Computed values

Formula  Case  Functional  Remark  Result
a-Si3N4 surface bearing 4.3 NH2 groups and 4.3 NH groups per nm²  reaction C11H19O2* + H2 → Hthd + H* at a full inhibitor layer of 2,2,6,6-tetramethyl-3,5-heptanedione (enol) (bound by Hthd + NH2* → C11H19O2* + NH3; 1.7 per nm²), in-plane cell area 1.16 nm²  HSE06-D3(BJ)//r²SCAN+rVV10  r2SCAN+rVV10 missed its lab check on layers' densities and losses; crowded by its periodic images; its edge-sharing tetrahedra may be unusually reactive; one patch of a glass that a learned potential made; the slab has a lower form  ETS relative to the separated reactants 1.84 eV; greatest barrier out of a local minimum on the reaction path 1.72 eV
bare W(110) slab  reaction [C5H14NSi]* + HfCl4 → Cl* + [C5H14NSi]HfCl3* at a full inhibitor layer of (dimethylamino)trimethylsilane (bound by SiMe3(NMe2) → SiC5H14N* + ½ H2; 2.0 per nm²), in-plane cell area 1.48 nm²  rev-vdW-DF2//r²SCAN+rVV10  not checked against measurements; the top may be a constrained point on the way into the layer  ETS relative to the separated reactants 0.43 eV
a-TiO2 (4.1 OH/nm²)  reaction Ru(tmm)(CO)3 → Ru(tmm)(CO)2* + CO (Ru(tmm)(CO)3 = tricarbonyl(trimethylenemethane)ruthenium) at a full inhibitor layer of butanethiol (bound by BuSH + OH* → C4H9S* + H2O; 2.7 per nm²), in-plane cell area 1.46 nm²  rev-vdW-DF2//r²SCAN+rVV10  not checked against measurements; one patch of a glass that a learned potential made  ETS relative to the separated reactants 1.44 eV; activation barrier from the adsorbed state 2.10 eV; change in transition-state energy due to the inhibitor (inhibited − uninhibited, most favorable site on each) 0.39 eV; E(adsorbed products) − E(separated reactants) 1.13 eV; ΔE, separated reactants → separated products 1.14 eV
a-Al2O3 (7.2 OH/nm²)  reaction O-H* + Hf(NMe2)4 → O-Hf(NMe2)3* + HNMe2 (Hf(NMe2)4 = tetrakis(dimethylamido)hafnium) at a full inhibitor layer of bis(dimethylamino)dimethylsilane (bound by SiMe2(NMe2)2 + H* → SiC4H12N* + C2H7N; 1.8 per nm²), in-plane cell area 1.11 nm²  ωB97M-V//r²SCAN+rVV10  not checked against measurements; one patch of a glass that a learned potential made; the slab has a lower form; the top may be a constrained point on the way into the layer  ETS relative to the separated reactants -0.51 eV; activation barrier from the adsorbed state 0.21 eV
bare Ru(0001) slab  reaction RuO4 → RuO3* + O* at a full inhibitor layer of CF3COOH (bound by CF3COOH → C2O2F3* + ½ H2; 6.3 per nm²), less one molecule per cell,, in-plane cell area 1.57 nm²  r²SCAN+rVV10  not checked against measurements; the inhibitors move aside, over an unknown barrier; the top may be a constrained point on the way into the layer  ETS relative to the separated reactants 0.35 eV; change in transition-state energy due to the inhibitor (inhibited − uninhibited, most favorable site on each) 5.61 eV
methyl-terminated amorphous SiO2 with residual OH (2.8 Si-CH3 and 1.4 OH per nm²), a model of SiOCH  reaction O-H* + Ru(acac)3 → O-Ru(acac)2* + Hacac (Ru(acac)3 = tris(acetylacetonato)ruthenium) at a full inhibitor layer of acetic acid (bound by AcOH + OH* → C2H3O2* + H2O; 0.7 per nm²), in-plane cell area 1.45 nm²  rev-vdW-DF2//r²SCAN+rVV10  not checked against measurements; one patch of a glass that a learned potential made; the slab may have a lower form  ETS relative to the separated reactants 1.39 eV; E(adsorbed products) − E(separated reactants) 0.25 eV; ΔE, separated reactants → separated products 1.51 eV
bare Cu(111) slab  reaction MoCl5 → MoCl4* + Cl* at a full inhibitor layer of 3-hexyne (bound by hexyne → C6H9* + ½ H2; 2.7 per nm²), less one molecule per cell,, in-plane cell area 1.48 nm²  r²SCAN+rVV10  not checked against measurements; an unconfirmed saddle; the inhibitors move aside, over an unknown barrier  ETS relative to the separated reactants -3.52 eV; activation barrier from the adsorbed state 0.21 eV; change in transition-state energy due to the inhibitor (inhibited − uninhibited, most favorable site on each) 0.05 eV
pristine TiN(100)  reaction MoOCl4 → MoOCl3* + Cl* at a full inhibitor layer of butanethiol (bound by BuSH → C4H9S* + ½ H2; 5.6 per nm²), in-plane cell area 1.78 nm²  optB88-vdW//r²SCAN+rVV10  not checked against measurements; from a constrained structure, not a true saddle; its electronic state is in doubt; the inhibitors move aside, over an unknown barrier; the reference layer relaxed to a lower form  ETS relative to the separated reactants 1.42 eV; change in transition-state energy due to the inhibitor (inhibited − uninhibited, most favorable site on each) 6.18 eV
amorphous HfO2 with 6.7 OH per nm²  reaction Hf(NMe2)4 → HfC8H24N4(H)* (in which the surface's O-H bond parts, with what it took from the surface in brackets; Hf(NMe2)4 = tetrakis(dimethylamido)hafnium) at a full inhibitor layer of 3-hexyne (bound by hexyne + H* → C6H11*; 2.5 per nm²), less one molecule per cell,, 1.19 nm² cell  optB88-vdW//r²SCAN+rVV10  not checked against measurements; an unconfirmed saddle; one patch of a glass that a learned potential made  ETS relative to the separated reactants -1.30 eV; activation barrier from the adsorbed state 0.01 eV; change in transition-state energy due to the inhibitor (inhibited − uninhibited, most favorable site on each) 0.97 eV
clean (001) surface of C54-type TiSi2  reaction Mo(C6H6)2 → C12H11Mo* + H* (by C-H scission), in-plane cell area 1.57 nm²  r²SCAN+rVV10  this method missed its lab check on barriers; a structure isn't fully relaxed; the saddle may be that of another motion; the slab has a lower form  ETS relative to the separated reactants 0.63 eV
bare Mo(110) slab  reaction [C8H17S]* + MoCl5 → Cl* + [C8H17S]MoCl4* at a full inhibitor layer of 1-octanethiol (bound by OctSH → C8H17S* + ½ H2; 5.9 per nm²), in-plane cell area 1.54 nm²  rev-vdW-DF2//r²SCAN+rVV10  not checked against measurements; the top may be a constrained point on the way into the layer  ETS relative to the separated reactants 2.16 eV
amorphous SiOC (9 at.% C, no H, modeled as Si42C10O64)  reaction Si-C + HF → Si-F + H-C of one molecule with one Si-C bond, cleavage of one 2.05 Å bond chosen for a low-lying transition state, between an attacked Si bonded to 2 O and 2 C and a leaving C bonded to 4 Si at 100°, 101° and 113° to the cleaved bond  PBE0-D3(BJ) on r²SCAN+rVV10 geometries  barely checked against measurements; the glass is a bond-switching model; probably about 0.2 eV too low, to judge by coupled cluster on molecules  transition state energy ETS (referenced to the free gas and pristine glass) 1.03 eV; activation energy relative to the molecule's lowest-energy state next to the bond 1.38 eV